| Compound | Symmetry | Case | Functional | Remark | Average DOS within approximately ±0.2 eV of the Fermi level [states/eV per atom] |
|---|---|---|---|---|---|
| alpha-Bi(112̄0) surface | - | 11.5 Å film | GGA-PBE | doubtful | 0.123 |
| YHg(110) surface | Pm3̄m | 10.4 Å film | GGA-PBEsol | - | 1.307 |
| Pd3In | - | (100) film, about 8 Å thick ({110} on the underlying tetragonal axes) | GGA-PBEsol | - | 0.574 |
| hcp Y | P63/mmc | (11-20) surface, 7.2 Å film | r²SCAN | - | 1.784 |